copper germanium sulfide (space group P31m, No. 157) by vdW-DF (remark: doubtful: it includes the strain energy of another functional's geometry) => total-energy difference E − E_Cmc21 79.95 meV/atom